Calculated properties

Task: estimate the r2SCAN+rVV10 result for Ag3GeTe4 in Pm-3m.
Answer: total magnetic moment per atom 0.0 μ_B/atom

Q: What does HISS give for double perovskite Sr2AlTaO6 in Fm-3m?
A: The calculated bandgap energy Eg from HISS is 6.03 eV and the calculated Eg^dir − Eg (HISS) is 0.00 eV.

Q: What does r2SCAN meta-GGA give for a (310)-oriented CdHg2S2Se surface in Cmc2_1 (remark: perhaps lowered by a distortion)?
A: The E_surf is 0.2 J/m2.

Q: What does the study of doping limits (r2SCAN+rVV10, against HSE06's band edges) give for AlCuSe4Si in I-4?
A: The n-type doping limit below the conduction band minimum is 1.51 eV and the p-type doping limit relative to the valence band maximum is 0.39 eV.

Q: What does HSE06 hybrid DFT give for Mg15O48Si16Ta in Cm?
A: The calculated band gap is 2.6 eV.

Q: What does r2SCAN+U give for Ga7Mo8O32Rh in Fmm2?
A: The density is 6.08 g cm⁻³ and the energy relative to the most stable decomposition products is 16 meV/atom.

Task: estimate the r2SCAN+rVV10 result for AlSbTe in Pnma.
Answer: modulus of rigidity (G) 19 GPa and tensile modulus 46 GPa

Task: estimate the r2SCAN meta-GGA result for a (110)-oriented CuNb2Si2 surface in Immm.
Answer: E_surf 1.9 J/m2

Q: What does r2SCAN meta-GGA give for CuRuZn2 in Fm-3m?
A: The total magnetic moment per atom is 0.0 μ_B/atom.

Q: What does r2SCAN+rVV10 give for GeIn2Te4 in I-4?
A: The density is 5.33 g cm⁻³, the energy relative to the most stable decomposition products is 111 meV/atom and the atomisation energy per atom is 2.98 eV per atom.

Task: estimate the RPBE result for a (30-1)-oriented HfN6Ta3 surface in P2_1/m.
Answer: RPBE-calculated hydrogen adsorption energy ΔE_H* -0.574 eV

Task: estimate the r2SCAN+rVV10 result for Eu5Rh2 in C2/c.
Answer: total magnetic moment per atom 5.2 μ_B/atom

Task: estimate the HSE06 hybrid DFT result for BIn7Se20 in Cm.
Answer: calculated band gap including spin-orbit coupling 1.78 eV

Task: estimate the r2SCAN meta-GGA result for Ga3OSr6 in Cmc2_1.
Answer: maximum local magnetic moment 0.39 μB, saturation magnetization 0.00 T, Fermi-level spin polarization magnitude 0.00 % and min(E_non-FM) − EFM -22 meV per magnetic atom

Q: What does r2SCAN+U give for Fe4K2O7 in P-31m?
A: The ΔHf is -1.8 eV per atom.

Q: What does r2SCAN+U give for BaCu8Mg2O26V6 in Pm?
A: The ΔHf is -1.9 eV per atom.

Task: estimate the r2SCAN+D4 result for Nb3S2 in I4/mmm.
Answer: bulk modulus B 76 GPa

Q: What does r2SCAN+rVV10 give for NaS3Tl in Cm?
A: The calculated minimum direct band gap is 1.57 eV.

Q: What does r2SCAN meta-GGA give for CHf4N in I4_1md?
A: The modulus of rigidity (G) is 104 GPa and the tensile modulus is 265 GPa.

Task: estimate the r2SCAN+U result for CaFeNi2O12P3 in Imma.
Answer: maximum local magnetic moment 4.01 μB, saturation magnetization 0.00 T and min(E_non-FM) − EFM -29 meV per magnetic atom

Q: What does r2SCAN meta-GGA give for CoIr3 in I4/mmm?
A: The density is 19.47 g cm⁻³, the energy relative to the most stable decomposition products is 6 meV/atom, the atomisation energy per atom is 6.49 eV per atom and the DOS at EF is 0.72 per eV per atom.

Task: estimate the r2SCAN meta-GGA result for a (011)-oriented BaMgSn2 surface in Pnma.
Answer: E_surf 0.6 J/m2

Q: What does r2SCAN meta-GGA give for MgAg8Cd3In4 in Pm-3m?
A: The ΔHf is -0.1 eV per atom.

Q: What does r2SCAN+rVV10 give for a (100)-oriented Ag2BaGeS4 surface in I-42m?
A: The E_surf is 0.5 J/m2.